Computed values

Formula	Space group	System	measured	Theory	Remark	Result
breaking of the Si–O linkage by the HF₂⁻ ion in water for phosphosilicate glass modeled as the Si(OH)₃-OPO(OH)₂ cluster	-	explicit solvation by 3 further H2O, 1 mol dm⁻³ etchant, by an associative mechanism	-	r²SCAN-D4/SMD//B3LYP-D4	this method missed its lab check; the change with temperature is unreliable	log10 of the Eyring rate per bond in s⁻¹ (80 °C, 1 mol/L of etchant) 7.9
cubic indium oxide	-	Heᵢ, in the lowest-energy configuration along its migration path	-	HSE06 hybrid DFT	not checked against measurements	relaxation volume (charge 0) 2.4 Å³
Br-covered Cu(100) at a coverage of 3.9 Br atoms/nm², starting from the clean surface	-	removal of one surface atom as Cu(g), lateral cell area of 1.01 nm²	-	RPBE//r²SCAN+rVV10	not checked against measurements; an upper bound	removal energy (at the easiest site found, with any ligands taken from the surface) 3.22 eV
H₃PO₄-aided aqueous reaction of water with the SiCN model cluster Si(NH₂)₃-N(CH₃)SiH₃ that breaks the Si–N bond	-	explicit solvation by 3 further H2O, 1 mol dm⁻³ etchant, by an associative mechanism	-	ωB97M-V/SMD//B3LYP-D4	this method missed its lab check	Gibbs energy of the fourth transition state relative to the separated reactants (Si-O forms, 25 °C) -12.1 kJ/mol; Gibbs energy of the fourth intermediate relative to the separated reactants (adduct, 25 °C) -42.1 kJ/mol; Gibbs energy of the fifth intermediate relative to the separated reactants (adduct, 25 °C) -100.8 kJ/mol; Gibbs energy of the sixth transition state relative to the separated reactants (Si-O breaks, 25 °C) -23.5 kJ/mol; Gibbs energy of the sixth intermediate relative to the separated reactants (adduct, 25 °C) -38.6 kJ/mol; Gibbs energy of the seventh intermediate relative to the separated reactants (adduct, 25 °C) -59.5 kJ/mol
dipolar dissociation (DD) channel e⁻ + SeOF₂ → F⁻ + [SeOF]⁺ + e⁻ (gas phase)	-	-	-	ωB97M-V//ωB97X-D3(BJ)	not checked against measurements	thermochemical threshold energy at 0 K 10.23 eV
reaction CN* → C* + N* on Ni/Si-terminated NiSi(010) (axes b < a < c)	-	-	-	rev-vdW-DF2	-	C-N distance in the transition state (breaking bond) 1.95 Å; magnitude of the transition state's imaginary frequency (rigid slab) 357 cm-1; net Bader charge on the adsorbate in the transition state -2.95 e; zero-point correction to the forward barrier -0.07 eV
IGZO	P2/m	Rh_Ga, cation-ordered structure, lowest-energy configuration for each charge state	-	DD-r²SCAN	not checked against measurements	transition level above valence band (+2/+1) 0.94 eV; pressure coefficient of the transition level's height above the valence band (+2/+1) -18 meV/GPa; pressure coefficient of the transition level's depth below the conduction band (+2/+1) 41 meV/GPa
chlorotrimethylsilane on the clean Ti(0001) surface	-	molecular adsorption, coverage 0.84 nm⁻²	-	r²SCAN+rVV10	the slab's magnetism is unchecked; the slab's magnetism is probably much exaggerated; at best metastable, as a reacted form is lower in r2SCAN+rVV10	work function change on adsorption -1.21 eV; magnitude of the adsorbate's Hirshfeld spin moment 0.41 μB
Ti5Si3	P63/mcm	-	formation enthalpy -579.9 kJ/mol (hexagonal)	RPBE on rescaled r²SCAN geometries	-	energy of formation -0.75 eV per atom
Cl substituting for Si at the metastable form of the coincidence interface of tetragonal MoSi2(110) with O-terminated α-quartz SiO2(0001)	-	substituting for Si 0.2 Å from the interface plane, one solute atom per 1.59 nm², matched at 9:7 surface cells, rotated by 19°, SiO2 strained by 4.4% and 4%	-	r2SCAN meta-GGA	not checked against measurements; an idealized interface, with no sites tried inside the SiO2; the partner has distorted; the clean interface may be only metastable; the host has moments that may be an artifact; the solute relaxes over 1 Å off that site	segregation energy from a substitutional site in bulk MoSi2 (negative if bound) -4.10 eV
dissociation of adsorbed SiClI₂ into adsorbed SiClI and an adsorbed I atom on Si-terminated PtSi(011) (axes b < a < c)	-	-	-	r²SCAN+rVV10//rev-vdW-DF2	the same calculation in rev-vdW-DF2 missed its lab check; a bond is so stretched that an adsorbate may be little more than its pieces; further bonds break past the saddle	activation barrier from the adsorbed reactant 0.05 eV
CH₃C(CH₂)CH₃ on the Al/Rh-terminated (110) surface of RhAl	-	-	-	r²SCAN+rVV10//rev-vdW-DF2	the same calculation in rev-vdW-DF2 missed its lab check	adsorption energy (negative if bound) -1.10 eV; formation energy (against CH4(g) and H2(g)) 2.60 eV
aqueous [WO2(H3SiO4)2(H2O)2]	-	octahedral, singlet, ligand bound by 2 O, protonated at O ×6; ligand, in any protonation state: silicate	-	B3LYP-D4/C-PCM with 12 explicit outer waters	-	mean bond length from W to the ligand's O 1.928 Å; mean bond length from W to oxo 1.743 Å; mean bond length from W to water 2.312 Å; number of hydrogen bonds donated to the outer waters 5; number of hydrogen bonds accepted from the outer waters 7
non-crystalline In–Ga–Zn oxide with [In]:[Ga]:[Zn] = 1:1:4	-	O atom (bonded to 3 Zn; 2.20 Å from the defect) at an O vacancy holding two H (charge +2; as one H on metal and a hydroxyl; the missing O was bonded to 4 Zn; nearest metals Zn at 2.0 Å, Zn at 2.3 Å, Zn at 2.3 Å, Zn at 2.3 Å and Zn at 3.5 Å)	-	LAK on r²SCAN geometries	such values missed their lab check; a learned potential made the glass	quadrupole coupling C_Q of ¹⁷O 3.56 MHz
β-gallium oxide	-	Cuᵢ, +1 charge state, excluding phonon scattering by free carriers, isotropic average	-	PBEsol (partly with r²SCAN force constants) + T-matrix and Boltzmann transport	the same calculation in r2SCAN missed its lab check on dopants that give free carriers; the defect's scattering is probably a little low	threshold defect concentration (lowering the lattice thermal conductivity at 300 K by 10%) 5.1e+19 cm⁻³; threshold defect concentration (lowering the lattice thermal conductivity at 300 K by 50%) 8.8e+20 cm⁻³
CF₂ adsorbed on the clean α-Al₂O₃(0001) surface	-	molecular adsorption, coverage 0.73 nm⁻²	-	rev-vdW-DF2//r²SCAN+rVV10	not checked against measurements; at best metastable, as a reacted form is lower in r2SCAN+rVV10	adsorption energy (negative if bound) -1.27 eV
the reaction Mo(NH2)(CO)4* → Mo(NH2)(CO)3* + CO* on Mo/N-terminated β-Mo2N(001)	-	-	-	harmonic transition-state theory on rev-vdW-DF2	this method missed its lab check on barriers	log10 of the forward rate constant in s⁻¹ (200 °C) 11.8; log10 of the forward rate constant in s⁻¹ (300 °C) 12.1; log10 of the forward rate constant in s⁻¹ (400 °C) 12.4; log10 of the backward rate constant in s⁻¹ (300 °C, per site at unit coverages) 8.9
Sn on W's site in amorphous W2N	-	mean over sites	-	PBEsol on r²SCAN geometries	not checked against measurements; a learned potential made the glass	substitution energy (against bulk Sn and bulk W) 0.85 eV
aqueous oxidation of the Si-Si bond of SiH(GeH3)2-SiH3 (a cluster model of SiGe) by peracetic acid	-	3 additional explicit water molecules, 1 M etchant, single-step oxidation	-	ωB97M-V/C-PCM//B3LYP-D4	this method missed its lab check; the change with temperature is unreliable	log10 of the Eyring rate per bond in s⁻¹ (80 °C, 1 mol/L of etchant) -7.5
H-covered Si(001)-2×1	-	band of the scissor of GeH2 bonded to two Si (one mode per cell) at the reacting site before the step H* + H* → H2(g) (with one atom from each of two neighbouring top atoms that aren't dimerised (SiH-H and GeH-H); each site atom also has an outer H), 2.4 nm² cell	-	rev-vdW-DF2	not checked against measurements	infrared intensity (per cell, field normal to the surface) 6.8 km/mol
surface decomposition of MoOCl* to MoO* + Cl* on the Si termination of Mo₅Si₃(110)	-	-	-	optB88-vdW//rev-vdW-DF2	the same calculation in rev-vdW-DF2 missed its lab check; no saddle, and the path may rise further	energy of the proposed path's top above the adsorbed reactant 0.17 eV
gas-phase abstraction Ru(C2H5)Cp(CO)2 + Cl → Ru(C2H4)Cp(CO)2 + HCl	-	-	-	ωB97X-D3(BJ)	-	C-H distance (reacting bond in the first reactant) 1.10 Å; C-H Mayer bond order (reacting bond in the first reactant) 0.97; Hirshfeld charge on the Ru in the first reactant 0.33 e; Hirshfeld charge on the C at the reaction site in the first reactant -0.14 e
dissociative electron attachment to gas-phase SOF₂ yielding F⁻ and SOF	-	-	-	PBE0-D3(BJ)//ωB97X-D3(BJ)	not checked against measurements	thermochemical threshold energy at 0 K 0.65 eV
rock salt vanadium nitride	-	-	-	rev-vdW-DF2	has imaginary modes	highest phonon frequency, without LO-TO splitting 636 cm-1; zero-point energy 0.059 eV/atom; vibrational entropy at 298 K per mole of formula units 55.6 J/(mol K)